First-principles data

| compound | space group | system | functional | remark | result | measured |
|---|---|---|---|---|---|---|
| InSn | I4̄m2, No. 119 | - | MACE-MPA-0 (machine-learned potential) | - | volume 28.0 Å³ per atom | - |
| CdSnSb₂ | R3m, No. 160 | - | DFT-PBEsol | - | lattice constant a 4.622 Å; lattice constant c 22.29 Å | - |
| GaSBr | Pmmn, No. 59 | 2D sheet, 1 layer | MS2 | - | electron affinity 4.83 eV | - |
| germanium dioxide (GeO₂) | I4/mmm, No. 139 | - | MACE-MPA-0 (machine-learned potential) | - | energy of formation -1.68 eV per atom | GeO2 (phase not stated): formation enthalpy -128.1 kcal/mol, or -1.852 eV/atom (298 K, apparently amorphous form, combustion calorimetry) |
| NbSSe | - | P substituting for Se (P(Se)) in a sheet, 25% P | DFT (r2SCAN) | doubtful | work function 6.17 eV | - |
| MgCd₂ZnTe₄ | I4̄, No. 82 | neutral missing Mg atom (v(Mg)), 32-atom cell | DFT (LDA) | - | net spin moment of the cell 0.013 μB; largest spin moment on one atom 0.001 μB | - |
| BaSrCuO₃ | Pmmn, No. 59 | - | DFT-PBE | doubtful | largest spin moment on one atom 0.120 μB | - |
| Ga2SeS | P-6m2 | - | PBE+D3(BJ) | - | lattice constant a 3.695 Å; lattice constant c 15.62 Å; density 4.506 g/cm³; mean distance to the nearest neighbour 2.417 Å; mean distance from Se to its 3 nearest neighbours 2.460 Å | - |
| MoO3-II | P21/m | N substituting for O (site 2 of 3), 1 in 24 | r2SCAN+rVV10 | - | lattice constant a 3.886 Å; lattice constant b 3.690 Å; lattice constant c 7.107 Å; mean distance from the doped site to its 2 nearest neighbours 1.990 Å; change in volume per atom 0.361 % | - |
| In₂GaAlSb₄ | P1, No. 1 | - | DFT (r2SCAN) | - | lattice constant a 4.491 Å; lattice constant b 7.768 Å; lattice constant c 7.787 Å | - |
| tin carbide (SnC) | P6₃mc, No. 186 | neutral C self-interstitial (Cᵢ), 36-atom cell, Sn-rich | PBE+D3(BJ) | doubtful: it includes the strain energy of another functional's geometry | defect formation energy 3.32 eV | - |
| Cu₂Bi₂Al₂S₃Cl₈ | P6₃/m, No. 176 | 2D sheet, 2 layers | PBE+D3(BJ) | - | electron affinity 4.91 eV | - |